Relaxed structures from a DFT study of the reaction InCH3(g) → InCH3* (adsorption of a growth species) on clean GaAs(001)-c(4×4)α

They can include metastable forms and reference structures, such as a clean host or a free molecule. Learned potentials proposed many of the starting structures, and made any amorphous part.

A slab (As35CGa27H15In), relaxed in r2SCAN+rVV10 with the first 28 atoms held:
79
Lattice="11.2954 0 0 0 11.2954 0 0 0 27.5" pbc="T T F"
H 0.589 0.589 6
H 6.237 0.589 6
H 2.235 2.235 6
H 7.882 2.235 6
H 5.058 5.058 6
H 10.706 5.058 6
H 0.589 6.237 6
H 6.237 6.237 6
H 2.235 7.882 6
H 7.882 7.882 6
H 5.058 10.706 6
H 10.706 10.706 6
As 1.412 1.412 6.994
As 7.06 1.412 6.994
As 4.236 4.236 6.994
As 9.883 4.236 6.994
As 1.412 7.06 6.994
As 7.06 7.06 6.994
As 4.236 9.883 6.994
As 9.883 9.883 6.994
Ga 2.824 0 8.406
Ga 8.472 0 8.406
Ga 0 2.824 8.406
Ga 5.648 2.824 8.406
Ga 2.824 5.648 8.406
Ga 8.472 5.648 8.406
Ga 0 8.472 8.406
Ga 5.648 8.472 8.406
As 9.864 1.439 9.817
As 4.237 1.457 9.823
As 1.457 4.237 9.823
As 7.097 4.206 9.809
As 4.206 7.097 9.809
As 9.884 7.111 9.827
As 1.439 9.864 9.817
As 7.111 9.884 9.827
Ga 0.004 0.004 11.204
Ga 5.712 0.06 11.21
Ga 5.642 5.642 11.16
Ga 0.06 5.712 11.21
Ga 2.909 2.909 11.265
Ga 8.531 2.877 11.265
Ga 2.877 8.531 11.264
Ga 8.588 8.588 11.278
As 7.089 7.089 12.496
As 1.446 1.446 12.551
As 9.974 4.278 12.61
As 4.276 9.975 12.61
As 7.113 1.47 12.699
As 4.297 4.296 12.73
As 1.469 7.114 12.697
As 9.961 9.96 12.783
Ga 8.482 5.686 13.887
Ga 5.683 8.482 13.885
Ga 2.844 0.096 14.003
Ga 0.095 2.845 14.001
Ga 8.581 0.162 14.198
Ga 5.641 2.817 14.156
Ga 2.817 5.641 14.152
Ga 0.162 8.579 14.201
As 9.878 7.039 15.413
As 7.036 9.88 15.408
As 7.141 4.334 15.511
As 4.331 7.141 15.509
As 4.113 1.465 15.6
As 10.133 1.455 15.648
As 1.466 4.114 15.596
As 1.454 10.135 15.649
Ga 9.348 3.635 16.192
Ga 6.566 6.569 16.238
Ga 3.633 9.348 16.193
In 1.529 1.531 16.791
As 10.972 5.335 16.853
As 8.222 8.23 16.875
As 5.335 10.968 16.855
C 1.412 1.456 18.964
H 0.942 0.519 19.256
H 0.814 2.297 19.314
H 2.417 1.518 19.379

A slab (As35CGa27H15In), relaxed in r2SCAN+rVV10 with the first 28 atoms held:
79
Lattice="11.2954 0 0 0 11.2954 0 0 0 27.5" pbc="T T F"
H 0.589 0.589 6
H 6.237 0.589 6
H 2.235 2.235 6
H 7.882 2.235 6
H 5.058 5.058 6
H 10.706 5.058 6
H 0.589 6.237 6
H 6.237 6.237 6
H 2.235 7.882 6
H 7.882 7.882 6
H 5.058 10.706 6
H 10.706 10.706 6
As 1.412 1.412 6.994
As 7.06 1.412 6.994
As 4.236 4.236 6.994
As 9.883 4.236 6.994
As 1.412 7.06 6.994
As 7.06 7.06 6.994
As 4.236 9.883 6.994
As 9.883 9.883 6.994
Ga 2.824 0 8.406
Ga 8.472 0 8.406
Ga 0 2.824 8.406
Ga 5.648 2.824 8.406
Ga 2.824 5.648 8.406
Ga 8.472 5.648 8.406
Ga 0 8.472 8.406
Ga 5.648 8.472 8.406
As 4.225 1.457 9.82
As 9.87 1.452 9.821
As 1.457 4.225 9.82
As 7.091 4.218 9.809
As 4.219 7.091 9.809
As 9.886 7.097 9.82
As 1.453 9.869 9.821
As 7.097 9.886 9.82
Ga 0.026 0.025 11.199
Ga 5.672 0.038 11.21
Ga 5.605 5.605 11.189
Ga 0.038 5.672 11.21
Ga 8.583 8.583 11.243
Ga 2.927 2.927 11.276
Ga 8.558 2.925 11.262
Ga 2.926 8.558 11.262
As 7.079 7.079 12.447
As 1.467 1.467 12.563
As 7.07 1.519 12.591
As 1.519 7.07 12.591
As 9.965 4.294 12.704
As 4.293 9.965 12.705
As 9.961 9.961 12.728
As 4.275 4.275 12.798
Ga 8.368 5.711 13.944
Ga 5.712 8.368 13.944
Ga 8.525 0.226 14.01
Ga 0.226 8.524 14.01
Ga 2.895 0.213 14.072
Ga 0.212 2.895 14.072
Ga 5.703 2.785 14.198
Ga 2.785 5.703 14.197
As 9.89 7.149 15.269
As 7.149 9.89 15.269
As 9.993 1.485 15.496
As 1.485 9.992 15.496
As 7.007 4.443 15.557
As 4.444 7.007 15.557
As 4.236 1.466 15.686
As 1.466 4.236 15.686
Ga 9.179 3.662 16.145
Ga 3.663 9.178 16.145
As 10.869 5.401 16.778
As 8.728 8.728 16.798
As 5.402 10.87 16.777
In 10.707 10.706 17.053
Ga 6.405 6.405 17.311
C 11.138 11.139 19.129
H 0.709 0.502 19.181
H 10.277 0.334 19.581
H 0.051 10.211 19.658

A slab (As35CGa27H15In), relaxed in r2SCAN+rVV10 with the first 28 atoms held:
79
Lattice="11.2954 0 0 0 11.2954 0 0 0 27.5" pbc="T T F"
H 0.589 0.589 6
H 6.237 0.589 6
H 2.235 2.235 6
H 7.882 2.235 6
H 5.058 5.058 6
H 10.706 5.058 6
H 0.589 6.237 6
H 6.237 6.237 6
H 2.235 7.882 6
H 7.882 7.882 6
H 5.058 10.706 6
H 10.706 10.706 6
As 1.412 1.412 6.994
As 7.06 1.412 6.994
As 4.236 4.236 6.994
As 9.883 4.236 6.994
As 1.412 7.06 6.994
As 7.06 7.06 6.994
As 4.236 9.883 6.994
As 9.883 9.883 6.994
Ga 2.824 0 8.406
Ga 8.472 0 8.406
Ga 0 2.824 8.406
Ga 5.648 2.824 8.406
Ga 2.824 5.648 8.406
Ga 8.472 5.648 8.406
Ga 0 8.472 8.406
Ga 5.648 8.472 8.406
As 9.882 1.434 9.819
As 4.231 1.463 9.813
As 1.462 4.231 9.813
As 7.107 4.194 9.828
As 4.193 7.107 9.828
As 9.883 7.102 9.808
As 1.434 9.881 9.819
As 7.102 9.882 9.807
Ga 0.012 0.013 11.234
Ga 5.691 0.046 11.185
Ga 5.619 5.62 11.166
Ga 0.046 5.691 11.187
Ga 8.591 8.591 11.237
Ga 2.911 2.911 11.266
Ga 8.582 2.874 11.288
Ga 2.873 8.581 11.29
As 7.095 7.095 12.423
As 7.163 1.384 12.637
As 1.462 1.463 12.59
As 1.384 7.162 12.64
As 10.048 4.254 12.661
As 4.255 10.048 12.66
As 4.269 4.271 12.752
As 9.945 9.945 12.77
Ga 8.479 5.7 13.811
Ga 5.699 8.477 13.812
Ga 5.739 2.734 14.049
Ga 2.779 0.142 14.142
Ga 0.141 2.78 14.145
Ga 2.732 5.737 14.056
Ga 8.641 0.17 14.221
Ga 0.17 8.642 14.222
As 7.154 4.31 15.283
As 4.308 7.155 15.287
As 9.728 7.079 15.398
As 7.081 9.727 15.397
As 4.313 1.479 15.606
As 1.48 4.309 15.614
As 10.172 1.35 15.738
As 1.35 10.175 15.738
Ga 9.267 3.519 16.087
Ga 3.519 9.272 16.084
Ga 5.885 5.884 16.674
As 10.829 5.338 16.825
As 5.34 10.831 16.823
As 7.903 7.902 16.95
In 3.89 3.867 17.327
H 2.293 2.222 18.79
C 3.021 2.966 19.11
H 3.804 2.492 19.7
H 2.529 3.737 19.703

A slab (As35CGa27H15In), relaxed in r2SCAN+rVV10 with the first 28 atoms held:
79
Lattice="11.2954 0 0 0 11.2954 0 0 0 27.5" pbc="T T F"
H 0.589 0.589 6
H 6.237 0.589 6
H 2.235 2.235 6
H 7.882 2.235 6
H 5.058 5.058 6
H 10.706 5.058 6
H 0.589 6.237 6
H 6.237 6.237 6
H 2.235 7.882 6
H 7.882 7.882 6
H 5.058 10.706 6
H 10.706 10.706 6
As 1.412 1.412 6.994
As 7.06 1.412 6.994
As 4.236 4.236 6.994
As 9.883 4.236 6.994
As 1.412 7.06 6.994
As 7.06 7.06 6.994
As 4.236 9.883 6.994
As 9.883 9.883 6.994
Ga 2.824 0 8.406
Ga 8.472 0 8.406
Ga 0 2.824 8.406
Ga 5.648 2.824 8.406
Ga 2.824 5.648 8.406
Ga 8.472 5.648 8.406
Ga 0 8.472 8.406
Ga 5.648 8.472 8.406
As 9.881 1.434 9.819
As 4.231 1.462 9.813
As 1.463 4.231 9.813
As 7.107 4.194 9.828
As 4.194 7.108 9.828
As 9.882 7.102 9.808
As 1.434 9.881 9.819
As 7.102 9.882 9.808
Ga 0.013 0.013 11.235
Ga 5.691 0.047 11.186
Ga 5.619 5.619 11.166
Ga 0.047 5.691 11.185
Ga 8.592 8.592 11.237
Ga 2.911 2.91 11.266
Ga 8.581 2.874 11.289
Ga 2.874 8.582 11.29
As 7.096 7.095 12.422
As 7.161 1.385 12.639
As 1.463 1.463 12.591
As 1.384 7.162 12.639
As 10.049 4.254 12.66
As 4.254 10.05 12.661
As 4.27 4.27 12.752
As 9.945 9.945 12.771
Ga 8.48 5.699 13.809
Ga 5.699 8.479 13.809
Ga 2.78 0.144 14.147
Ga 5.734 2.731 14.054
Ga 0.143 2.781 14.145
Ga 2.73 5.734 14.053
Ga 8.641 0.172 14.221
Ga 0.172 8.642 14.221
As 7.155 4.309 15.282
As 4.309 7.154 15.281
As 9.729 7.08 15.396
As 7.08 9.728 15.396
As 4.309 1.482 15.618
As 1.481 4.308 15.615
As 10.173 1.352 15.739
As 1.352 10.172 15.74
Ga 9.268 3.52 16.086
Ga 3.521 9.267 16.086
Ga 5.9 5.9 16.665
As 10.829 5.34 16.823
As 5.34 10.828 16.824
As 7.903 7.903 16.95
In 3.903 3.906 17.342
H 2.313 2.262 18.824
C 3.002 3.049 19.131
H 2.461 3.827 19.669
H 3.779 2.635 19.773

A slab (As35CGa27H15In), relaxed in r2SCAN+rVV10 with the first 28 atoms held:
79
Lattice="11.2954 0 0 0 11.2954 0 0 0 27.5" pbc="T T F"
H 0.589 0.589 6
H 6.237 0.589 6
H 2.235 2.235 6
H 7.882 2.235 6
H 5.058 5.058 6
H 10.706 5.058 6
H 0.589 6.237 6
H 6.237 6.237 6
H 2.235 7.882 6
H 7.882 7.882 6
H 5.058 10.706 6
H 10.706 10.706 6
As 1.412 1.412 6.994
As 7.06 1.412 6.994
As 4.236 4.236 6.994
As 9.883 4.236 6.994
As 1.412 7.06 6.994
As 7.06 7.06 6.994
As 4.236 9.883 6.994
As 9.883 9.883 6.994
Ga 2.824 0 8.406
Ga 8.472 0 8.406
Ga 0 2.824 8.406
Ga 5.648 2.824 8.406
Ga 2.824 5.648 8.406
Ga 8.472 5.648 8.406
Ga 0 8.472 8.406
Ga 5.648 8.472 8.406
As 9.876 1.436 9.817
As 4.233 1.458 9.821
As 1.462 4.231 9.818
As 7.099 4.2 9.815
As 4.202 7.098 9.815
As 9.884 7.105 9.818
As 1.437 9.877 9.816
As 7.103 9.889 9.821
Ga 0.024 0.024 11.224
Ga 5.698 0.056 11.212
Ga 5.611 5.61 11.164
Ga 0.053 5.695 11.199
Ga 2.903 2.901 11.272
Ga 8.559 2.882 11.269
Ga 2.885 8.561 11.265
Ga 8.596 8.599 11.251
As 7.086 7.078 12.429
As 1.462 1.46 12.598
As 10.029 4.242 12.636
As 1.447 7.135 12.649
As 4.244 10.022 12.649
As 7.128 1.458 12.668
As 4.269 4.269 12.758
As 9.964 9.967 12.764
Ga 8.467 5.667 13.809
Ga 5.701 8.475 13.811
Ga 2.834 0.163 14.135
Ga 5.641 2.734 14.141
Ga 0.159 2.835 14.128
Ga 2.723 5.652 14.111
Ga 8.66 0.249 14.172
Ga 0.242 8.655 14.165
As 9.838 7.095 15.259
As 7.106 9.834 15.281
As 7.14 4.343 15.403
As 4.352 7.108 15.398
As 10.179 1.391 15.713
As 4.237 1.464 15.695
As 1.47 4.245 15.673
As 1.389 10.164 15.709
Ga 9.302 3.564 16.113
Ga 3.566 9.293 16.08
Ga 6.492 6.389 16.553
As 10.86 5.4 16.773
As 8.208 8.189 16.808
As 5.393 10.844 16.783
In 4.617 5.799 18.225
H 1.973 6.21 18.728
H 2.388 4.507 19.007
C 2.704 5.536 19.176
H 2.794 5.731 20.245

A slab (As35CGa27H15In), relaxed in r2SCAN+rVV10 with the first 28 atoms held:
79
Lattice="11.2954 0 0 0 11.2954 0 0 0 27.5" pbc="T T F"
H 0.589 0.589 6
H 6.237 0.589 6
H 2.235 2.235 6
H 7.882 2.235 6
H 5.058 5.058 6
H 10.706 5.058 6
H 0.589 6.237 6
H 6.237 6.237 6
H 2.235 7.882 6
H 7.882 7.882 6
H 5.058 10.706 6
H 10.706 10.706 6
As 1.412 1.412 6.994
As 7.06 1.412 6.994
As 4.236 4.236 6.994
As 9.883 4.236 6.994
As 1.412 7.06 6.994
As 7.06 7.06 6.994
As 4.236 9.883 6.994
As 9.883 9.883 6.994
Ga 2.824 0 8.406
Ga 8.472 0 8.406
Ga 0 2.824 8.406
Ga 5.648 2.824 8.406
Ga 2.824 5.648 8.406
Ga 8.472 5.648 8.406
Ga 0 8.472 8.406
Ga 5.648 8.472 8.406
As 9.878 1.433 9.813
As 4.231 1.461 9.819
As 1.463 4.233 9.822
As 7.094 4.207 9.814
As 4.206 7.096 9.816
As 9.885 7.103 9.82
As 1.436 9.877 9.815
As 7.105 9.885 9.822
Ga 0.036 0.034 11.226
Ga 5.692 0.051 11.202
Ga 8.549 2.875 11.25
Ga 5.622 5.623 11.177
Ga 0.051 5.696 11.205
Ga 2.909 2.906 11.278
Ga 2.876 8.551 11.26
Ga 8.598 8.595 11.256
As 7.094 7.088 12.459
As 1.459 1.478 12.606
As 10.009 4.233 12.62
As 4.226 10.024 12.633
As 7.118 1.459 12.651
As 1.454 7.127 12.664
As 4.278 4.28 12.767
As 9.982 9.96 12.754
Ga 8.487 5.648 13.825
Ga 5.648 8.474 13.813
Ga 2.836 0.17 14.128
Ga 8.647 0.227 14.129
Ga 5.65 2.742 14.139
Ga 0.14 2.881 14.121
Ga 2.722 5.636 14.137
Ga 0.258 8.663 14.178
As 9.87 7.085 15.262
As 7.101 9.847 15.252
As 7.17 4.31 15.437
As 4.293 7.145 15.46
As 10.14 1.423 15.627
As 4.24 1.474 15.681
As 1.452 4.232 15.689
As 1.395 10.193 15.723
Ga 3.583 9.35 16.144
Ga 6.486 6.481 16.153
Ga 9.244 3.607 16.5
As 10.916 5.45 16.825
As 8.188 8.176 16.765
As 5.439 10.899 16.785
In 8.935 1.783 18.307
H 9.734 10.517 18.752
H 7.99 10.659 19.088
C 8.966 11.124 19.23
H 9.171 11.223 20.295

A slab (As35CGa27H15In), relaxed in r2SCAN+rVV10 with the first 28 atoms held:
79
Lattice="11.2954 0 0 0 11.2954 0 0 0 27.5" pbc="T T F"
H 0.589 0.589 6
H 6.237 0.589 6
H 2.235 2.235 6
H 7.882 2.235 6
H 5.058 5.058 6
H 10.706 5.058 6
H 0.589 6.237 6
H 6.237 6.237 6
H 2.235 7.882 6
H 7.882 7.882 6
H 5.058 10.706 6
H 10.706 10.706 6
As 1.412 1.412 6.994
As 7.06 1.412 6.994
As 4.236 4.236 6.994
As 9.883 4.236 6.994
As 1.412 7.06 6.994
As 7.06 7.06 6.994
As 4.236 9.883 6.994
As 9.883 9.883 6.994
Ga 2.824 0 8.406
Ga 8.472 0 8.406
Ga 0 2.824 8.406
Ga 5.648 2.824 8.406
Ga 2.824 5.648 8.406
Ga 8.472 5.648 8.406
Ga 0 8.472 8.406
Ga 5.648 8.472 8.406
As 9.879 1.431 9.815
As 4.233 1.46 9.819
As 1.46 4.234 9.817
As 7.093 4.207 9.814
As 4.207 7.096 9.817
As 9.882 7.108 9.823
As 1.435 9.876 9.814
As 7.107 9.883 9.822
Ga 0.036 0.029 11.23
Ga 5.697 0.05 11.202
Ga 8.548 2.876 11.25
Ga 5.624 5.624 11.179
Ga 0.048 5.695 11.202
Ga 2.903 2.904 11.27
Ga 2.874 8.549 11.258
Ga 8.6 8.602 11.267
As 7.099 7.085 12.469
As 1.461 1.476 12.602
As 10.026 4.217 12.617
As 4.229 10.02 12.628
As 7.123 1.456 12.653
As 1.448 7.128 12.661
As 4.262 4.286 12.755
As 9.976 9.972 12.773
Ga 8.539 5.664 13.815
Ga 5.651 8.48 13.819
Ga 2.837 0.164 14.118
Ga 5.632 2.746 14.109
Ga 0.116 2.828 14.136
Ga 2.705 5.632 14.135
Ga 8.67 0.27 14.163
Ga 0.259 8.663 14.179
As 9.884 7.073 15.299
As 7.109 9.856 15.251
As 7.183 4.295 15.389
As 4.28 7.143 15.458
As 10.187 1.386 15.698
As 4.24 1.477 15.669
As 1.445 4.216 15.679
As 1.401 10.194 15.72
Ga 6.483 6.479 16.1
Ga 3.589 9.356 16.143
Ga 9.309 3.484 16.536
As 8.173 8.165 16.766
As 5.445 10.906 16.781
As 10.919 5.415 16.851
In 7.373 3.138 18.258
H 4.694 3.696 18.398
C 5.371 3.192 19.087
H 5.029 2.166 19.229
H 5.385 3.708 20.048

A slab (As35CGa27H15In), relaxed in r2SCAN+rVV10 with the first 28 atoms held:
79
Lattice="11.2954 0 0 0 11.2954 0 0 0 27.5" pbc="T T F"
H 0.589 0.589 6
H 6.237 0.589 6
H 2.235 2.235 6
H 7.882 2.235 6
H 5.058 5.058 6
H 10.706 5.058 6
H 0.589 6.237 6
H 6.237 6.237 6
H 2.235 7.882 6
H 7.882 7.882 6
H 5.058 10.706 6
H 10.706 10.706 6
As 1.412 1.412 6.994
As 7.06 1.412 6.994
As 4.236 4.236 6.994
As 9.883 4.236 6.994
As 1.412 7.06 6.994
As 7.06 7.06 6.994
As 4.236 9.883 6.994
As 9.883 9.883 6.994
Ga 2.824 0 8.406
Ga 8.472 0 8.406
Ga 0 2.824 8.406
Ga 5.648 2.824 8.406
Ga 2.824 5.648 8.406
Ga 8.472 5.648 8.406
Ga 0 8.472 8.406
Ga 5.648 8.472 8.406
As 9.876 1.435 9.814
As 4.234 1.46 9.818
As 1.46 4.233 9.819
As 7.096 4.207 9.817
As 4.208 7.093 9.814
As 9.883 7.107 9.822
As 1.431 9.879 9.815
As 7.107 9.883 9.823
Ga 0.029 0.036 11.23
Ga 5.694 0.049 11.203
Ga 5.624 5.624 11.179
Ga 0.05 5.697 11.201
Ga 2.876 8.548 11.25
Ga 2.905 2.903 11.27
Ga 8.549 2.875 11.258
Ga 8.602 8.601 11.267
As 7.085 7.099 12.47
As 1.476 1.461 12.601
As 10.019 4.23 12.627
As 4.217 10.025 12.618
As 7.128 1.448 12.662
As 1.455 7.123 12.653
As 4.286 4.262 12.756
As 9.972 9.976 12.774
Ga 8.481 5.652 13.821
Ga 5.665 8.538 13.815
Ga 2.827 0.117 14.137
Ga 5.632 2.704 14.137
Ga 0.162 2.836 14.115
Ga 2.745 5.634 14.108
Ga 8.663 0.259 14.18
Ga 0.27 8.67 14.164
As 9.857 7.108 15.254
As 7.073 9.883 15.3
As 4.294 7.184 15.39
As 7.143 4.281 15.459
As 4.216 1.444 15.68
As 10.194 1.402 15.719
As 1.475 4.238 15.663
As 1.386 10.188 15.698
Ga 9.357 3.59 16.146
Ga 6.478 6.483 16.103
Ga 3.485 9.309 16.534
As 10.91 5.444 16.783
As 8.165 8.173 16.768
As 5.415 10.917 16.85
H 3.382 4.654 18.304
In 3.143 7.377 18.262
C 3.206 5.378 19.099
H 2.247 5.166 19.572
H 4 5.318 19.845
